Computed values

crystal & space group & case & theory & remark & bulk modulus [GPa] \\
\hline
monoclinic La$_{4}$Bi$_{3}$Te & P2/c, no. 13 & - & PET-OMAD-S (machine-learned potential) & doubtful: it relaxed to a cell whose proportions differ from the given one's by over 8% & 46 \\
LiVPt2 & P4/mmm & - & GGA-PBEsol & doubtful & 129 \\
rhombohedral Cu$_{2}$AlInO$_{4}$ & R$\bar{3}$m, no. 166 & - & GGA-PBEsol & - & 152 \\
trigonal SrZrSO$_{6}$ & P312, no. 149 & - & PET-OMat-S (machine-learned potential) & - & 101 \\
cubic TlVN$_{2}$ & Fd$\bar{3}$m, no. 227 & - & B3LYP & - & 116 \\
tetragonal NiPd$_{3}$ & P4/nmm, no. 129 & - & EAM (force field) & - & 174 \\
trigonal SrCd$_{2}$As$_{2}$ & P$\bar{3}$m1, no. 164 & - & r²SCAN & - & 53 \\
La4Au3Ga & Pmm2 & - & r²SCAN & - & 64 \\
tetragonal Ge$_{2}$SSe & P4/mmm, no. 123 & - & GGA-PBEsol & - & 70 \\
tetragonal TiNi$_{6}$Pb & P4/mmm, no. 123 & on the lattice of TiNi6Ge & GGA-PBEsol & - & 293 \\
orthorhombic GeSSe & I2$_{1}$2$_{1}$2$_{1}$, no. 24 & - & PET-OMAD-S (machine-learned potential) & - & 19 \\
rhombohedral Co$_{2}$NiMoO$_{6}$ & R3, no. 146 & - & SevenNet-0 (machine-learned potential) & - & 139 \\